Task: estimate the DFT-r2SCAN result for a Zn atom (bonded to 4 O; 3.95 Å from the defect) at an O vacancy holding one H (charge +1; as H on metal; the missing O was bonded to 3 In and 1 Ga; nearest metals Ga at 1.9 Å, In at 2.3 Å, In at 2.4 Å, In at 2.5 Å and In at 3.0 Å) in a-InGaZnO4 at a low density of 5.53 g/cm³ (remark: such values missed their lab check; a learned potential made the glass).
Answer: QCC C_Q for Zn-67 -23.9 MHz and quadrupolar asymmetry 0.73